CdIn2Te2Se2 in C2
functional: HSE06
formation enthalpy: -0.60 eV per atom

hexagonal Ge2Ir in P6/mmm, hexagonal
functional: HSE06
computed Eg: 0.00 eV

tetragonal Au4Zr in I4/m, tetragonal, on the lattice of TiAu4
functional: PBEsol
lowest Γ-point phonon frequency excluding acoustic modes (imaginary reported as negative): 94.13 cm⁻¹

trigonal As4B3Ga in P-3m1, trigonal
functional: PBEsol
density: 5.257 g/cm^3
⟨dNN⟩: 2.206 Å
a: 3.299 Å
lattice parameter c: 13.46 Å
average distance from the B site to its 6 nearest neighbors: 2.440 Å